amorphous SiO₂ with 4.1 F/nm², etch step (*O)SiF3 + Cl(g) → *O• + SiClF3(g) (Cl• breaking the last Si-O back bond, from the Si side; once the site has reacted with 1 HF), initial bond lengths at one Si site: Si–F 1.56, 1.56, 1.57 Å, Si–O 1.60 Å, cell area 1.45 nm² by r²SCAN+rVV10 (remark: this method missed its lab check on barriers; one patch of a glass that a learned potential made; one site of one small amorphous model; semilocal DFT tends to lower or remove radicals' barriers; the surface is metastable, as it has a lower form) -> E_a from the adsorbed state 1.05 eV, reverse barrier height referenced to the adsorbed products 0.03 eV, overall activation barrier including product desorption (maximum energy increase from any state to a subsequent one) 1.50 eV
β-ZrF4(100), ligand transfer F* + TiCl4 → Cl* + TiFCl3, which hands Cl to a top Zr atom (originally bonded to 6 F; already with 1 Cl in place of as many F), 1.54 nm² cell by r²SCAN+rVV10 (remark: this method missed its lab check on barriers; a higher saddle may lie on the way; a lower path may exist) -> E_a from the adsorbed state 0.86 eV, energy of the TS referenced to the separated reactants 0.08 eV, reverse barrier height referenced to the adsorbed products 0.43 eV, overall activation barrier including product desorption (maximum energy increase from any state to a subsequent one) 1.05 eV
(0001)-oriented β-Si₃N₄ capped with F and NH at respective areal densities of 6.0 and 6.0 per nm², etch step (*N)SiF3 + COF2(g) → *N(COF) + SiF4(g) (COF2 breaking the last Si-N back bond; once the site has reacted with 2 HF), 1.50 nm² surface cell by RPBE//r²SCAN+rVV10 (remark: r2SCAN+rVV10 missed its lab check on barriers) -> E_a (from the adsorbed state) 2.79 eV, ΔE‡ measured from the separated reactants 2.93 eV, reverse activation barrier with respect to the adsorbed final state 3.80 eV, overall E_a (max. rise from any state to a later one, incl. desorption) 2.93 eV
Ge(111), with one H on each top Ge atom, etch step (*Ge)SiF3 + H2O(g) → *GeH + SiF3(OH)(g) (H2O breaking the last Si-Ge back bond), 1.25 nm² cell by HSE06-D3(BJ)//r²SCAN+rVV10 with a ωB97M-V cluster correction (remark: r2SCAN+rVV10 missed its lab check on barriers) -> E_a (from the adsorbed state) 1.55 eV, ΔE‡ measured from the separated reactants 1.35 eV, reverse activation barrier with respect to the adsorbed final state 2.33 eV, overall E_a (max. rise from any state to a later one, incl. desorption) 1.55 eV
Si(110):H (1 H per top Si), etch step (*Si)(*SiH)2SiI + I2(g) → (*Si)(*SiH)SiI2 + *SiHI (I2 breaking the Si-Si chain bond), 1.25 nm² surface cell by HSE06-D3(BJ)//r²SCAN+rVV10 (remark: r2SCAN+rVV10 missed its lab check on barriers; a lower path may exist) -> E_a (from the adsorbed state) 2.26 eV, ΔE‡ measured from the separated reactants 1.71 eV, E_a (reverse) 0.62 eV
glassy TeO₂, reaction Te-O + H2O → Te-OH + H-O of one molecule with one Te-O bond, for the bond with the lowest-lying transition state identified by r²SCAN+rVV10 (remark: barely checked against measurements; a learned potential made the glass; probably about 0.2 eV too low, to judge by coupled cluster on molecules; the molecule may have easier ways to react; a higher saddle may lie on the way; includes the molecule's move from another atom, where it may react more easily) -> activation energy E_a from the lowest-energy pre-reaction state at the bond 0.66 eV